PET-MAD-S 1.6 (machine-learned potential) gives SrCu2 (Fd-3m) a longitudinal wave velocity of the polycrystalline aggregate of 3.491 km/s, a transverse sound velocity vt of the polycrystalline aggregate of 1.603 km/s and an elastic-constant Debye temperature TD of 201.3 K. optB88-vdW gives NiWSi2 (Cm, monoclinic) (remark: doubtful: it includes the strain energy of another functional's geometry) a formation enthalpy of -0.05 eV/atom. PET-MAD-S 1.6 (machine-learned potential) gives Ga2In5P5As2 (R3m, rhombohedral) ((0001) biaxial strain, ε = -1.5%) a V/N of 24.4 Å³/atom. DD-PBE0 gives AlGa2InP2As2 (Cm, monoclinic) a calculated band gap of 1.45 eV. r2SCAN+D3(BJ) gives OsCsF6 (R-3m, rhombohedral) (under +3.6% shear between [1-100] and [11-20]) a calculated band gap of 2.11 eV. hybrid DFT (HSE06) predicts that Sr2SiF8 (C2/m, monoclinic) (uniaxial strain ∥ [001]: +3%) has a V/N of 14.6 Å³/atom. DFT (r2SCAN) predicts that Ta5W2 (R-3m) has a N(E) within ~0.2 eV of EF of 0.912 states/eV per atom. hybrid DFT (HSE06) gives CuLa2Ca (R-3m, rhombohedral) (remark: without LO-TO splitting) a highest phonon wavenumber at q = 0 (without LO–TO splitting) of 130 1/cm. DFT (r2SCAN) predicts that PtCuF6 (R-3, rhombohedral) (uniaxial strain ∥ [0001]: -2%) has a mean ε_trans of 1.083 %. r2SCAN+rVV10 predicts that SnCdO3 (R3c, rhombohedral) has a formation enthalpy of -1.70 eV/atom. DFT (r2SCAN) gives KLa2NbO6 (C2/m) (+2% biaxial strain in the (001) plane, other dimensions held) (remark: without LO-TO splitting) a highest phonon wavenumber at q = 0 (without LO–TO splitting) of 780 1/cm. N12 gives Ir3Sn2Pb (R32) a N(E) within ~0.4 eV of EF of 0.454 states/eV per atom. SevenNet-0 (machine-learned potential) predicts that Ga4PAs2Sb (I-4, tetragonal) (uniaxial strain ∥ [110]: -2%) has an energy relative to the unstrained structure of 1.913 meV per atom and a stress along the uniaxial loading direction (positive for tension) of -1.271 GPa. r2SCAN-L predicts that HfSi2GeO8 (Cmm2) has a calculated Eg^dir of 2.957 eV. DFT (r2SCAN) gives BaCaAg4S4 (C2/m) an effective mass of electrons of 0.20 m0. WC predicts that AuPt5 (P4/mmm, tetragonal) (under 10 GPa) has a N(E) within ~0.2 eV of EF of 1.448 states/eV per atom.